First-principles data

crystal; space group; case; theory; result
V3Ru; Fm-3m; (110) surface, 10.4 Å film; r2SCAN meta-GGA; density of electronic states g(E) within roughly 0.2 eV on either side of the Fermi level 0.928 states/eV per atom
(100) tetragonal Zn3Se2Te surface; No. 119; film 4.1 angstroms in thickness; N12; electron affinity 3.1 eV